First-principles data

## Ba5B4O10F2 [#15], point defect Ge(B) (site 2 of 2), site fraction 1/8
hybrid DFT (HSE06) results
cell parameter a: 21.03 Å
lattice constant b: 7.056 Å
unit cell dimension c: 8.934 Å
mean dopant-site bond length (CN = 3): 1.781 Å
change in average atomic volume: 3.620 %

## Al3InB2P6 [#1], point defect Sn(In), site fraction 1/4
DFT (r2SCAN) results
cell parameter a: 3.692 Å
lattice constant b: 6.160 Å
unit cell dimension c: 9.732 Å
mean dopant-site bond length (CN = 4): 2.476 Å
change in average atomic volume: 0.035 %